r2SCAN gives O11Sr4Zr4 [Pm, No. 6] (remark: signs depend on the cell's orientation) a piezoelectric polarisation per unit strain, e31 of 0.37 C m⁻², a piezoelectric polarisation per unit strain, e32 of -0.08 C m⁻², a piezoelectric polarisation per unit strain, e33 of 1.04 C m⁻² and a piezoelectric polarisation per unit strain, e35 of -0.79 C m⁻².